| compound | case | method | remark | zinc-67 quadrupolar coupling C_Q [MHz] |
|---|---|---|---|---|
| non-crystalline InGaZnO₄ | Zn atom (bonded to 5 O; 2.91 Å from the defect) at interstitial H (charge -1; as a hydroxyl; nearest metals Ga at 2.7 Å, In at 2.8 Å, In at 2.8 Å, Zn at 2.9 Å and In at 2.9 Å) | HSE06 on r²SCAN geometries | such values missed their lab check; a learned potential made the glass; it may ionize in a larger cell; metals trap two of the electrons, and in HSE06 such forms are almost never as stable as charge +1 | -25.2 |